Relaxed structures from a DFT study of interstitial O near the interface of amorphous HfO2 on amorphous Al2O3

They can include metastable forms and reference structures, such as a clean host or a free molecule. Learned potentials proposed many of the starting structures, and made any amorphous part.

A periodic cell (Al52Hf40O159, charge +2), relaxed in r2SCAN:
251
Lattice="11 0 0 0 11 0 0 0 23.3476" pbc="T T T"
Al 3.317 7.144 0.044
O 0.758 4.493 0.154
Hf 0.072 6.53 0.238
Hf 1.197 9.462 0.347
Hf 4.695 2.262 0.442
O 9.674 3.073 0.512
O 2.432 0.13 0.585
O 3.762 5.432 0.557
O 7.124 7.242 0.635
Hf 8.179 1.831 0.821
Hf 4.504 9.978 1.009
Hf 8.091 8.916 1.077
O 1.763 7.585 1.202
O 10.081 8.215 1.153
O 4.419 7.802 1.373
O 8.591 10.963 1.487
O 7.498 4.966 1.595
O 0.96 1.892 1.684
Hf 5.394 5.781 1.814
O 6.324 9.795 1.783
O 4.431 1.11 2.032
O 5.08 3.721 1.961
O 10.209 5.641 2.046
Hf 0.052 3.729 2.116
O 0.903 9.822 2.38
O 7.105 1.754 2.687
Hf 2.308 0.659 2.759
O 3.476 9.895 2.765
O 1.676 4.343 2.964
Hf 2.944 7.951 3.118
Hf 10.712 8.244 3.134
O 8.446 8.996 3.166
Hf 8.453 5.255 3.34
Hf 7.372 10.839 3.328
O 3.979 6.246 3.395
O 9.524 3.45 3.515
O 6.609 6.459 3.481
Hf 5.252 2.567 3.651
O 1.236 7.087 3.679
O 3.419 1.783 4.122
O 9.44 6.955 4.205
O 7.048 3.959 4.329
O 1.205 0.793 4.449
O 8.923 0.494 4.507
Hf 2.542 5.094 4.517
O 4.447 4.151 4.575
Hf 7.465 7.935 4.735
O 6.315 9.713 4.689
Hf 8.348 2.457 4.991
O 10.774 9.089 4.974
O 3.177 8.308 5.127
O 6.401 1.556 5.212
Hf 5.711 5.532 5.44
Hf 10.702 0.043 5.469
O 1.801 3.497 5.545
O 7.76 6.014 5.658
O 5.735 7.535 5.852
Hf 2.566 1.608 6.04
O 1.315 6.053 5.997
Hf 4.645 9.27 6.012
O 4.128 0.226 6.098
O 10.045 5.058 6.105
Hf 10.472 7.18 6.124
O 10.264 2.023 6.173
O 8.541 8.589 6.285
O 3.824 5.601 6.571
O 1.42 10.986 6.841
O 4.202 2.748 6.86
O 8.113 3.112 6.868
Hf 0.615 4.145 7.038
Hf 5.606 1.236 7.212
O 6.25 4.934 7.33
O 0.851 8.21 7.327
Hf 8.363 5.053 7.359
Hf 2.571 6.983 7.444
O 9.907 10.601 7.424
O 7.688 0.793 7.648
Hf 7.937 9.806 7.693
O 5.874 10.077 7.674
O 1.576 2.439 7.85
O 9.554 6.831 7.909
O 3.668 8.702 7.851
Hf 9.416 1.784 8.064
Hf 4.609 4.184 8.211
Hf 0.722 9.974 8.343
O 10.018 3.827 8.445
O 1.478 5.443 8.379
O 3.893 0.802 8.703
O 5.85 2.599 8.798
O 3.864 6.128 9.209
O 0.021 0.776 9.385
Hf 4.345 9.918 9.428
O 8.188 5.268 9.476
O 7.301 6.46 9.547
O 8.593 9.291 9.479
Hf 2.214 1.675 9.634
O 3.208 3.601 9.637
O 2.151 10.353 9.807
Hf 9.229 7.23 9.905
O 1.544 7.597 9.927
O 8.887 2.13 10.014
O 0.252 8.342 9.978
O 5.916 8.518 10.015
Hf 2.144 5.236 10.257
O 5.889 0.049 10.423
O 0.844 3.724 10.525
Hf 9.59 3.961 10.593
Hf 5.527 2.1 10.757
Hf 4.839 7.007 10.808
O 5.515 4.163 10.926
O 10.416 5.964 10.989
O 3.695 8.729 11.076
Hf 7.287 9.698 11.137
O 3.694 1.595 11.244
Hf 10.212 0.848 11.311
O 1.29 1.439 11.632
O 8.499 7.988 11.628
Hf 1.64 8.992 11.575
O 8.285 0.315 11.811
O 3.203 6.111 11.848
O 10.209 2.728 12.122
O 8.261 4.419 12.056
O 10.99 10.111 12.089
Al 0.928 3.186 12.235
Al 6.536 4.736 12.179
O 6.259 6.514 12.153
O 6.455 2.13 12.622
Al 2.772 1.253 12.747
Al 10.746 6.273 12.745
O 1.104 7.464 12.837
O 0.727 4.811 13.036
O 6.82 9.144 13.026
Al 7.566 7.388 13.055
O 2.164 10.43 13.194
Al 8.119 1.379 13.328
O 2.29 2.941 13.369
O 4.253 0.655 13.637
O 9.113 6.31 13.577
Al 2.793 6.61 13.583
O 9.849 0.761 13.672
O 6.633 4.58 13.942
Al 0.332 10.696 13.898
Al 8.416 4.565 14.043
O 3.562 8.219 13.953
Al 5.621 1.607 14.135
O 8.661 2.823 14.295
Al 3.623 10.032 14.29
O 4.407 5.875 14.396
O 7.009 0.536 14.511
Al 1.558 4.118 14.685
Al 6.837 9.777 14.692
O 6.793 7.319 14.771
O 0.903 1.212 14.865
Al 10.244 2.133 14.92
Al 4.925 7.544 14.99
O 2 5.858 15.051
Al 5.379 4.622 15.152
O 10.845 9.642 15.214
O 10.848 3.848 15.298
O 5.185 9.51 15.298
O 5.202 2.81 15.386
O 8.236 9.214 15.62
O 8.456 5.21 15.827
O 3.078 10.818 15.784
Al 8.22 7.339 15.941
O 2.406 3.207 15.996
Al 2.209 1.356 16.053
O 9.992 7.1 16.227
O 9.675 1.224 16.329
Al 10.267 5.203 16.448
Al 9.341 10.426 16.378
Al 0.086 8.462 16.514
O 4.321 7.321 16.648
Al 2.32 6.273 16.805
O 5.859 4.904 16.885
Al 4.346 10.316 17.026
Al 5.521 2.392 17.157
O 1.653 7.929 17.159
O 7.262 2.854 17.341
Al 7.645 4.661 17.337
O 0.764 5.506 17.339
O 5.33 0.719 17.354
O 7.363 7.18 17.507
Al 8.528 1.664 17.57
O 10.374 9.701 17.64
O 8.033 10.983 17.618
O 2.517 1.555 17.756
Al 2.562 3.398 17.79
Al 5.609 7.614 17.813
O 3.22 5.179 17.901
O 9.627 4.386 17.952
O 5.529 9.331 18.025
O 2.968 10.074 18.215
O 4.435 3.165 18.424
Al 4.927 4.976 18.471
Al 2.131 8.658 18.706
Al 6.87 10.264 18.699
O 1.198 3.544 18.956
Al 0.187 5.04 19.022
O 9.127 2.067 19.146
O 7.631 5.124 19.073
O 5.328 6.584 19.188
Al 10.71 10.381 19.247
Al 2.701 0.51 19.265
Al 8.014 6.981 19.284
O 9.733 6.895 19.523
O 7.652 8.871 19.516
O 0.871 0.641 19.554
Al 8.839 3.852 19.602
O 0.694 8.993 19.693
O 1.133 6.254 19.968
O 3.076 7.916 19.963
O 6.715 0.438 20.107
Al 1.018 2.309 20.208
O 2.771 1.991 20.305
O 5.381 4.434 20.292
Al 4.001 3.207 20.402
O 9.467 10.794 20.402
Al 8.277 1.288 20.548
Al 0.019 7.557 20.463
O 10.297 4.231 20.55
O 3.79 10.64 20.558
Al 2.703 6.304 20.794
O 7.876 3.063 20.909
Al 5.731 6.095 21.003
O 7.278 6.977 21.023
O 3.004 4.526 21.142
Al 7.263 8.722 21.221
Al 3.994 8.887 21.162
Al 5.297 0.3 21.272
O 5.085 2.242 21.45
O 5.679 9.374 21.56
Al 6.401 3.492 21.67
O 4.333 6.964 21.746
O 0.486 2.399 21.918
Al 9.564 10.632 22.143
O 0.105 8.083 22.184
O 8.488 1.006 22.332
Al 10.385 3.857 22.34
O 1.952 6.333 22.448
O 8.421 9.299 22.442
O 6.383 5.099 22.455
O 9.46 5.536 22.733
O 3.129 8.957 22.81
Al 2.518 4.543 22.913
O 0.103 10.947 22.905
O 5.16 0.373 23.056
Al 1.345 1.52 23.289
O 6.63 2.713 23.331
O 2.823 2.775 23.255
Al 7.794 5.728 23.329

A periodic cell (Al52Hf40O159, charge +2), relaxed in r2SCAN:
251
Lattice="11 0 0 0 11 0 0 0 23.3476" pbc="T T T"
Al 3.307 7.158 0.037
O 0.75 4.507 0.149
Hf 0.057 6.547 0.23
Hf 1.193 9.489 0.344
Hf 4.694 2.283 0.436
O 9.669 3.08 0.517
O 3.757 5.451 0.55
O 2.426 0.154 0.563
O 7.103 7.248 0.636
Hf 8.173 1.835 0.809
Hf 4.51 9.99 0.996
O 10.062 8.23 1.143
Hf 8.072 8.927 1.082
O 1.739 7.6 1.197
O 4.415 7.828 1.353
O 8.589 10.969 1.481
O 7.495 4.978 1.595
O 0.972 1.918 1.682
Hf 5.384 5.813 1.826
O 6.318 9.813 1.804
O 4.422 1.138 2.017
O 5.079 3.748 1.955
O 10.21 5.657 2.036
Hf 0.062 3.753 2.121
O 0.9 9.845 2.368
Hf 2.346 0.703 2.748
O 7.098 1.765 2.66
O 3.466 9.927 2.728
O 1.677 4.365 2.991
Hf 2.926 7.986 3.102
Hf 10.703 8.269 3.119
O 8.45 9.011 3.166
Hf 8.454 5.269 3.334
O 3.943 6.272 3.342
Hf 7.389 10.864 3.344
O 9.546 3.48 3.53
O 6.609 6.456 3.505
Hf 5.297 2.621 3.65
O 1.224 7.125 3.704
O 3.492 1.803 4.139
O 9.446 6.965 4.195
O 7.077 3.968 4.345
O 1.262 0.844 4.441
O 8.964 0.529 4.487
Hf 2.593 5.121 4.518
O 4.504 4.215 4.593
Hf 7.482 7.929 4.733
O 6.349 9.732 4.72
Hf 8.386 2.492 5.016
O 10.805 9.126 4.951
O 3.233 8.392 5.065
O 6.447 1.564 5.192
Hf 10.75 0.076 5.432
O 1.875 3.513 5.545
Hf 5.771 5.532 5.572
O 7.798 6.021 5.713
O 5.765 7.546 5.878
O 1.409 6.068 6.017
Hf 4.676 9.281 6.025
Hf 2.633 1.644 6.051
O 10.121 5.12 6.143
Hf 10.541 7.211 6.1
O 4.165 0.248 6.172
O 10.31 2.06 6.152
O 8.598 8.617 6.226
O 3.904 5.629 6.656
O 1.483 0.006 6.81
O 4.296 2.786 6.928
O 8.155 3.174 6.878
Hf 0.675 4.153 7.023
Hf 5.682 1.262 7.192
O 0.925 8.235 7.304
O 9.971 10.623 7.388
O 6.34 5.046 7.501
Hf 8.459 5.108 7.466
Hf 2.617 6.959 7.521
O 7.765 0.818 7.563
Hf 7.987 9.828 7.62
O 5.928 10.105 7.703
O 1.627 2.42 7.846
O 9.599 6.946 7.885
O 3.712 8.704 7.857
Hf 9.481 1.802 8.032
Hf 0.776 10.003 8.299
O 10.101 3.81 8.416
Hf 4.753 4.164 8.383
O 1.457 5.443 8.409
O 5.997 2.55 8.797
O 4.049 0.882 8.882
O 3.872 6.121 9.283
O 0.03 0.796 9.374
O 8.598 9.245 9.381
Hf 4.402 9.923 9.431
O 8.397 5.48 9.529
O 3.203 3.596 9.627
Hf 2.178 1.704 9.682
O 2.186 10.386 9.778
Hf 9.421 7.269 9.911
O 1.713 7.568 9.862
O 0.429 8.305 9.916
O 8.914 2.174 9.98
O 5.892 8.453 10.003
Hf 2.116 5.206 10.277
O 0.888 3.629 10.528
Hf 9.537 4.062 10.519
O 5.938 10.943 10.512
Hf 5.453 1.946 10.678
O 5.524 4.067 10.752
Hf 4.745 7.063 10.875
O 10.588 5.957 10.994
Hf 7.428 9.595 11.11
O 3.704 8.825 11.16
Hf 10.128 0.965 11.265
O 3.603 1.623 11.3
O 8.087 7.589 11.325
Hf 1.691 8.931 11.559
O 1.191 1.369 11.693
O 8.248 0.362 11.773
O 9.751 8.988 11.784
O 3.123 6.108 11.88
O 8.2 4.396 12.03
O 10.875 10.009 11.969
O 10.154 2.792 12.121
Al 6.454 4.589 12.111
O 6.087 6.367 12.155
Al 0.866 3.187 12.262
O 6.353 2.144 12.583
Al 2.688 1.237 12.775
Al 10.743 6.293 12.767
O 1.1 7.484 12.863
Al 7.464 7.246 12.987
O 6.934 9.044 12.998
O 0.714 4.819 13.069
O 2.03 10.394 13.205
Al 8.061 1.365 13.292
O 2.214 2.909 13.403
O 9.067 6.3 13.524
O 4.17 0.607 13.629
O 9.856 0.752 13.614
Al 2.738 6.58 13.616
O 6.572 4.53 13.903
O 3.515 8.194 13.95
Al 8.356 4.53 13.989
Al 0.298 10.705 13.982
Al 5.551 1.573 14.097
O 8.607 2.787 14.273
Al 3.568 9.997 14.295
O 6.949 0.493 14.435
O 4.34 5.844 14.417
Al 6.818 9.726 14.64
Al 1.513 4.103 14.708
O 6.732 7.252 14.743
O 0.855 1.19 14.927
Al 10.191 2.118 14.912
Al 4.884 7.515 14.991
Al 5.339 4.591 15.132
O 1.94 5.848 15.081
O 5.16 9.479 15.247
O 10.777 9.609 15.223
O 10.802 3.818 15.3
O 5.152 2.776 15.361
O 8.175 9.179 15.629
O 8.41 5.184 15.787
O 3.033 10.789 15.787
Al 8.169 7.302 15.903
O 2.372 3.197 16.013
Al 2.185 1.345 16.078
O 9.945 7.072 16.206
O 9.594 1.186 16.291
Al 10.219 5.182 16.438
Al 9.267 10.39 16.394
Al 0.028 8.434 16.529
O 4.282 7.323 16.65
Al 2.268 6.261 16.826
O 5.816 4.878 16.867
Al 4.309 10.304 17.031
Al 5.477 2.385 17.139
O 1.605 7.92 17.164
O 5.282 0.713 17.33
O 7.22 2.838 17.324
Al 7.608 4.646 17.316
O 0.709 5.497 17.344
O 7.328 7.155 17.485
Al 8.48 1.647 17.557
O 10.322 9.684 17.646
O 7.982 10.968 17.619
O 2.493 1.546 17.773
Al 2.533 3.391 17.806
Al 5.581 7.605 17.804
O 9.571 4.363 17.928
O 3.182 5.176 17.915
O 5.498 9.323 18.015
O 2.935 10.069 18.22
O 4.403 3.159 18.419
Al 4.898 4.968 18.466
Al 2.098 8.652 18.705
Al 6.837 10.244 18.706
O 1.157 3.54 18.956
Al 0.143 5.041 19.029
O 9.101 2.047 19.126
O 7.593 5.111 19.056
O 5.304 6.578 19.179
Al 10.681 10.376 19.247
Al 2.677 0.504 19.279
Al 7.986 6.961 19.269
O 9.712 6.868 19.497
O 7.627 8.852 19.505
O 0.844 0.634 19.561
Al 8.803 3.834 19.582
O 0.66 8.984 19.685
O 1.105 6.249 19.968
O 3.051 7.916 19.957
O 6.69 0.427 20.099
Al 0.989 2.306 20.209
O 2.742 1.992 20.309
O 5.352 4.433 20.286
Al 3.973 3.208 20.407
O 9.436 10.78 20.397
Al 8.254 1.276 20.537
O 10.254 4.224 20.541
Al 10.985 7.548 20.455
O 3.774 10.641 20.556
Al 2.679 6.308 20.788
O 7.839 3.044 20.88
Al 5.711 6.092 20.997
O 7.262 6.969 21.012
O 2.98 4.533 21.137
Al 7.245 8.713 21.218
Al 3.977 8.884 21.156
Al 5.281 0.303 21.27
O 5.065 2.244 21.445
O 5.662 9.372 21.554
Al 6.383 3.494 21.658
O 4.318 6.971 21.734
O 0.47 2.412 21.919
Al 9.546 10.627 22.142
O 0.069 8.084 22.168
O 8.477 1.009 22.32
Al 10.369 3.868 22.342
O 6.373 5.1 22.44
O 1.939 6.35 22.443
O 8.393 9.3 22.44
O 9.444 5.54 22.727
O 3.113 8.967 22.8
Al 2.509 4.561 22.913
O 0.087 10.954 22.895
O 5.171 0.387 23.051
O 2.821 2.796 23.249
Al 1.343 1.544 23.286
O 6.627 2.725 23.318
Al 7.777 5.731 23.326

A periodic cell (Al52Hf40O159, charge +2), relaxed in r2SCAN:
251
Lattice="11 0 0 0 11 0 0 0 23.3476" pbc="T T T"
Al 3.302 7.144 0.063
O 0.731 4.5 0.156
Hf 0.026 6.531 0.276
Hf 1.176 9.483 0.321
Hf 4.68 2.25 0.437
O 9.653 3.063 0.515
O 2.409 0.144 0.553
O 3.743 5.437 0.571
O 7.026 7.226 0.641
Hf 8.16 1.811 0.801
Hf 4.457 9.979 1.027
Hf 7.988 8.918 1.062
O 9.942 8.164 1.152
O 1.667 7.608 1.271
O 4.37 7.813 1.399
O 8.56 10.944 1.475
O 7.464 4.972 1.606
O 0.958 1.908 1.677
Hf 5.363 5.802 1.849
O 6.273 9.813 1.803
O 4.399 1.083 2.022
O 5.054 3.713 1.97
O 10.173 5.599 2.039
Hf 0.034 3.728 2.123
O 0.768 9.93 2.315
O 7.061 1.741 2.629
O 3.349 9.877 2.738
Hf 2.305 0.699 2.75
O 1.656 4.38 2.973
Hf 10.554 8.466 3.092
Hf 2.835 7.946 3.169
O 8.404 9.024 3.167
Hf 8.445 5.257 3.34
O 3.865 6.237 3.355
Hf 7.349 10.859 3.363
O 9.533 3.446 3.526
O 6.566 6.422 3.526
Hf 5.311 2.558 3.637
O 1.022 7.308 3.845
O 3.463 1.812 4.123
O 9.402 6.991 4.168
O 7.084 3.925 4.344
O 8.967 0.518 4.458
O 1.248 0.775 4.45
Hf 2.683 4.923 4.51
O 4.566 4.162 4.601
O 6.241 9.67 4.611
Hf 7.469 7.92 4.753
Hf 8.395 2.463 5.015
O 10.637 9.15 5.016
O 3.222 8.342 5.118
O 6.478 1.491 5.171
Hf 10.723 0.082 5.482
O 1.841 3.4 5.524
Hf 5.817 5.49 5.586
O 7.831 5.978 5.671
Hf 10.838 7.11 5.844
O 5.745 7.489 5.884
O 10.213 5.058 6.046
O 1.571 5.976 5.952
Hf 4.704 9.262 6.006
O 4.2 0.224 6.117
Hf 2.657 1.581 6.071
O 10.299 2.011 6.174
O 8.303 8.734 6.32
O 3.974 5.524 6.715
O 1.484 10.979 6.802
O 4.314 2.765 6.9
O 8.171 3.148 6.874
Hf 0.725 4.109 7.033
Hf 5.678 1.243 7.228
O 1.033 8.192 7.217
Hf 8.529 5.09 7.387
O 6.413 5.028 7.514
Hf 2.708 6.956 7.516
O 9.964 10.553 7.487
O 7.759 0.794 7.662
O 9.742 6.943 7.675
O 5.914 10.103 7.712
O 1.649 2.401 7.84
Hf 7.961 9.802 7.829
O 3.74 8.71 7.867
Hf 9.491 1.762 8.068
Hf 4.739 4.194 8.34
Hf 0.821 9.957 8.291
O 10.131 3.795 8.383
O 1.515 5.442 8.37
O 3.984 0.851 8.763
O 5.967 2.563 8.815
O 3.895 6.175 9.291
O 0.071 0.775 9.385
Hf 4.364 9.947 9.425
O 8.477 5.518 9.479
O 3.25 3.63 9.632
Hf 9.608 7.149 9.645
O 8.567 9.016 9.61
Hf 2.21 1.735 9.693
O 1.785 7.604 9.83
O 0.485 8.305 9.838
O 2.205 10.378 9.785
O 8.941 2.151 9.981
O 5.924 8.49 10.013
Hf 2.068 5.26 10.293
O 5.901 0.036 10.469
O 0.955 3.56 10.481
Hf 9.643 3.988 10.502
Hf 5.504 2.074 10.736
O 10.855 5.831 10.746
O 5.582 4.171 10.802
Hf 4.767 7.075 10.897
O 3.732 8.823 11.163
Hf 7.233 9.675 11.19
Hf 10.224 0.863 11.305
O 3.674 1.627 11.29
Hf 1.666 9.016 11.587
O 1.28 1.403 11.691
O 9.725 7.682 11.671
O 8.27 0.316 11.761
O 3.208 6.092 11.884
O 8.327 4.402 11.969
O 6.416 6.53 11.989
O 10.214 2.737 12.107
Al 6.62 4.735 12.052
O 0.01 10.115 12.052
Al 0.917 3.187 12.243
O 8.639 8.389 12.265
O 6.432 2.139 12.59
Al 10.704 6.359 12.618
Al 2.748 1.262 12.786
O 1.173 7.465 12.817
O 0.703 4.847 12.987
O 6.615 9.102 13.021
Al 7.516 7.303 13.189
O 2.146 10.415 13.21
Al 8.099 1.37 13.282
O 2.267 2.959 13.39
O 9.824 0.748 13.64
O 9.073 6.217 13.583
Al 2.748 6.619 13.594
O 4.224 0.659 13.669
O 6.642 4.63 13.838
Al 0.306 10.684 13.88
Al 8.427 4.542 14.026
O 3.532 8.222 13.984
Al 5.604 1.619 14.113
O 8.621 2.801 14.27
Al 3.592 10.03 14.309
O 4.403 5.902 14.39
O 6.984 0.527 14.461
Al 1.522 4.128 14.679
Al 6.778 9.783 14.677
O 6.74 7.288 14.826
O 0.869 1.204 14.852
Al 10.213 2.123 14.893
Al 4.868 7.556 15.033
Al 5.412 4.653 15.096
O 1.982 5.853 15.063
O 10.802 9.635 15.2
O 5.215 2.853 15.334
O 10.803 3.85 15.271
O 5.147 9.51 15.332
O 8.182 9.21 15.599
O 8.413 5.189 15.834
O 3.017 10.802 15.795
O 2.354 3.2 16.002
Al 8.181 7.348 15.983
Al 2.161 1.349 16.06
O 9.946 7.103 16.238
O 9.629 1.217 16.302
Al 10.222 5.194 16.443
Al 9.304 10.419 16.353
Al 0.051 8.462 16.508
O 4.28 7.33 16.685
Al 2.273 6.268 16.817
O 5.831 4.899 16.867
Al 4.308 10.329 17.028
Al 5.482 2.423 17.117
O 1.613 7.929 17.161
O 5.272 0.751 17.267
O 7.229 2.846 17.337
Al 7.611 4.643 17.339
O 0.713 5.511 17.342
O 7.32 7.193 17.532
Al 8.492 1.652 17.556
O 10.336 9.705 17.627
O 7.994 10.972 17.604
O 2.461 1.549 17.764
Al 2.522 3.393 17.792
Al 5.569 7.634 17.844
O 3.174 5.179 17.908
O 9.591 4.372 17.951
O 5.496 9.357 18.048
O 2.937 10.074 18.227
O 4.396 3.167 18.402
Al 4.885 4.978 18.454
Al 2.095 8.657 18.709
Al 6.868 10.243 18.712
O 1.157 3.553 18.96
Al 0.142 5.05 19.032
O 9.102 2.046 19.132
O 7.598 5.115 19.072
O 5.288 6.579 19.196
Al 10.673 10.378 19.24
Al 2.657 0.51 19.275
Al 7.987 6.96 19.296
O 9.708 6.872 19.533
O 7.641 8.855 19.521
O 0.829 0.639 19.568
Al 8.807 3.833 19.594
O 0.651 8.986 19.689
O 1.096 6.248 19.996
O 3.034 7.915 19.972
O 6.679 0.428 20.098
Al 0.977 2.315 20.207
O 2.732 1.998 20.302
O 5.34 4.426 20.281
Al 3.961 3.212 20.407
O 9.424 10.772 20.393
Al 8.245 1.274 20.535
Al 10.984 7.556 20.481
O 10.254 4.22 20.555
O 3.74 10.64 20.574
Al 2.666 6.309 20.817
O 7.832 3.04 20.885
Al 5.692 6.082 21.004
O 7.241 6.966 21.024
O 2.971 4.534 21.16
Al 7.221 8.709 21.216
Al 3.956 8.884 21.167
Al 5.261 0.293 21.268
O 5.047 2.235 21.449
O 5.642 9.367 21.539
Al 6.37 3.48 21.657
O 4.303 6.964 21.753
O 0.465 2.41 21.922
Al 9.529 10.611 22.136
O 0.072 8.099 22.203
O 8.461 0.993 22.316
Al 10.358 3.864 22.349
O 6.357 5.083 22.438
O 8.366 9.291 22.44
O 1.925 6.356 22.483
O 9.42 5.54 22.743
O 3.097 8.946 22.823
Al 2.495 4.553 22.931
O 0.072 10.948 22.881
O 5.137 0.356 23.052
Al 1.332 1.536 23.279
O 6.609 2.705 23.318
O 2.811 2.785 23.261
Al 7.748 5.721 23.336
